{"formula": "MgGe2ZrO5", "sg": "P3m1, trigonal", "case": "-0.75% isotropic strain within the (0001) plane", "xc": "LDA", "average electron effective mass [m₀]": 0.70}
{"formula": "ordered KTa0.5Nb0.5O3", "sg": "P4/mmm, tetragonal", "case": "+3% shear, axes [110] and [001]", "xc": "PBE", "remark": "doubtful", "average electron effective mass [m₀]": 0.39}
{"formula": "ruthenium tetraoxide", "sg": "C2/c, monoclinic", "case": "P = 2 GPa", "xc": "vdW-DF-C09", "average electron effective mass [m₀]": 2.89}
{"formula": "rock-salt CaS", "sg": "Fm-3m", "case": "+0.75% biaxial strain in the (001) plane", "xc": "WC", "remark": "doubtful", "average electron effective mass [m₀]": 0.42}
{"formula": "Cu2AlGaO4", "sg": "P-31m", "xc": "revPBE", "average electron effective mass [m₀]": 0.56}
{"formula": "Ba2ZrSnO6", "sg": "P4/mmm", "case": "+1.2% biaxial strain in the (110) plane", "xc": "PBEsol", "average electron effective mass [m₀]": 0.39}
{"formula": "Y2GaN3", "sg": "Cm, monoclinic", "xc": "PBE", "average electron effective mass [m₀]": 0.28}
{"formula": "ordered KCl0.5Br0.5", "sg": "P4/mmm, tetragonal", "case": "P = 1.5 GPa", "xc": "RPBE", "average electron effective mass [m₀]": 0.45}
{"formula": "ordered CaMg0.5Zn0.5NI", "sg": "Cmm2, orthorhombic", "case": "in the unit cell of Ca2MgCdN2I2", "xc": "PBEsol", "average electron effective mass [m₀]": 0.27}
{"formula": "cubic sodium magnesium trifluoride", "xc": "r2SCAN", "average electron effective mass [m₀]": 0.56}
{"formula": "GeSiO4", "sg": "C2", "case": "+4.5% uniaxial strain along [001], other dimensions held", "xc": "GLLB-SC", "average electron effective mass [m₀]": 0.70}
{"formula": "α-gallium(III) phosphate", "sg": "P3_121, trigonal", "case": "+2.4% isotropic strain within the (0001) plane", "xc": "PBE+D3(BJ)", "average electron effective mass [m₀]": 0.52}
{"formula": "ordered YSc0.5In1.5N3", "sg": "C2, monoclinic", "xc": "r2SCAN", "average electron effective mass [m₀]": 0.19}
{"formula": "ordered CsTa0.5Nb0.5O3", "sg": "Fm-3m, cubic", "xc": "PBEsol", "average electron effective mass [m₀]": 0.39}
{"formula": "rock-salt potassium bromide", "case": "P = 1 GPa", "xc": "PBE+D3", "average electron effective mass [m₀]": 0.38, "lab value": "KBr (Fm-3m) at ambient pressure: electron mass 0.7 m_e (polaron mass, low temperature, cyclotron resonance)"}
{"formula": "fluorite titanium(IV) oxide", "sg": "Fm-3m, cubic", "xc": "RPBE", "average electron effective mass [m₀]": 0.74, "lab value": "TiO2 (anatase, I41/amd): electron mass 1 m_e (approximate)"}